First-principles data

As measured, bulk Sc2S3 (Fddd) has a band gap of 2.78 eV. N12 predicts that the (0 1 0) face of Sc2S3 (C2/c) (16.3 Å film) has a calculated band gap E_g of 1.31 eV.
HSEsol predicts that the (1 1 0) face of Ag3Al7 (C2/m) (5.8 Å film) has a calculated band gap E_g of 0.00 eV.
HSE12s gives the (0 0 1) face of BaPtAl2 (Cmcm) (14.6 Å film) a calculated band gap E_g of 0.00 eV.
hybrid DFT (HSE06) gives PbHgS2 (P3m1) a calculated band gap E_g of 1.39 eV.
hybrid DFT (HSE06) gives the (1 0 0) face of Mg2ZnO3 (P4/nmm) (9.0 Å film) a calculated band gap E_g of 2.52 eV.
hybrid DFT (HSE06) gives PtNi3 (I4/mmm) a calculated band gap E_g of 0.00 eV.
Experimentally, bulk AgGaO2 (β, cristobalite structure, Pna21) has a band gap of 2.18 eV. r2SCAN+rVV10+SOC predicts that the (0 1 0) face of β-AgGaO2 (14.2 Å film) has a calculated band gap E_g of 0.65 eV.
DFT (PBEsol) predicts that Sr4Ag (I4/m) has a calculated band gap E_g of 0.00 eV.
HSE12s+SOC gives In6BiSb2Se3 (C2/m) a calculated band gap E_g of 0.00 eV.
HISS predicts that a sheet of Hf4ZrSe10 (C2/m) (1 layer) has a calculated band gap E_g of 1.58 eV.
HSEsol predicts that the (100) surface of BaAg2BiAs (P4/nmm) (9.4 Å film) has a calculated band gap E_g of 0.00 eV.
hybrid DFT (HSE06) predicts that the (1 0 1) face of ZrTa2Al4 (I4/mmm) (8.4 Å film) has a calculated band gap E_g of 0.00 eV.